DFT results

DFT-PBE run on Hf₂Zr₂Ni₇Ge₆ (hafnium zirconium nickel germanide) (Fmmm) finished: average distance from Zr to its 12 nearest neighbors = 2.843 Å